Calculated properties

Q: What does r²SCAN+rVV10 with dielectric-dependent hybrid r²SCAN band edges give for F-43m InAs(110) on I-42d CuGaTe2(110) (remark: this method missed its lab check)?
A: The conduction offset (film less substrate) is -1.12 eV.

Task: estimate the r²SCAN+rVV10 result for a tetragonal CuAlS₂(110)/cubic ZnS(110) stack (remark: this method missed its lab check).
Answer: conduction offset (film less substrate) 0.48 eV

Task: estimate the r²SCAN+rVV10 with HSE06 band edges result for a cubic GaSb(100)/cubic InP(100) stack, lattice match 2 (remark: this method missed its lab check).
Answer: conduction offset (film less substrate) 0.27 eV

Q: What does r²SCAN+rVV10 with HSE06 band edges give for a cubic InP(110)/cubic CdSe(110) stack (remark: this method missed its lab check)?
A: The conduction offset (film less substrate) is 0.35 eV.

Task: estimate the r²SCAN+rVV10 with HSE06 band edges result for I-42d CuAlSe2(110) on F-43m BeTe(110) (remark: this method missed its lab check).
Answer: conduction offset (film less substrate) -0.58 eV

Q: What does r²SCAN+rVV10 with HSE06 band edges give for a chalcopyrite CuAlTe₂(110)/cubic CdSe(110) stack (remark: this method missed its lab check)?
A: The conduction offset (film less substrate) is 1.60 eV.

Task: estimate the DFT-HSE06 result for F-43m InP(110) on F-43m ZnSe(110) (remark: this method missed its lab check).
Answer: conduction offset (film less substrate) -0.33 eV

Q: What does DFT-HSE06 give for a B3 BeTe(100)/cubic AlAs(100) stack, lattice match 2 (remark: this method missed its lab check)?
A: The conduction offset (film less substrate) is 1.13 eV.

Task: estimate the r²SCAN+rVV10 with HSE06 band edges result for a rhombohedral Sr₃P₂O₈(0001)/rhombohedral TlBiTe₂(0001) stack.
Answer: conduction offset (film less substrate) 4.86 eV

Q: What does DFT-HSE06 give for a B3 BeTe(110)/cubic CdS(110) stack (remark: this method missed its lab check)?
A: The conduction offset (film less substrate) is 1.63 eV.

Task: estimate the r²SCAN+rVV10 with dielectric-dependent hybrid r²SCAN band edges result for F-43m AlP(110) on Fd-3m Ge(110) (remark: this method missed its lab check).
Answer: conduction offset (film less substrate) -0.08 eV

Task: estimate the r²SCAN+rVV10 with HSE06 band edges result for F-43m BeTe(110) on Fd-3m Ge(110) (remark: this method missed its lab check).
Answer: conduction offset (film less substrate) 0.61 eV

Q: What does DFT-HSE06 give for a cubic ZnTe(110)/tetragonal CuGaTe₂(110) stack (remark: this method missed its lab check)?
A: The conduction offset (film less substrate) is 0.40 eV.

Q: What does r²SCAN+rVV10 with dielectric-dependent hybrid r²SCAN band edges give for a cubic Ge(110)/cubic AlAs(110) stack (remark: this method missed its lab check)?
A: The conduction offset (film less substrate) is -0.26 eV.
Measurements on the interface of Ge with AlAs find a conduction band offset of 0.55 eV (AlAs's edge is the higher, 300 K).

Task: estimate the r²SCAN+rVV10 with HSE06 band edges result for a cubic Ge(100)/cubic Si(100) stack, lattice match 2 (remark: this method missed its lab check).
Answer: conduction offset (film less substrate) 0.38 eV
Measurements on the interface of Si with Ge find a conduction band offset of 0.15 eV (in size, n-N heterojunction, current-voltage).

Task: estimate the DFT-HSE06 result for F-43m InAs(110) on F-43m CdS(110) (remark: this method missed its lab check).
Answer: conduction offset (film less substrate) -0.42 eV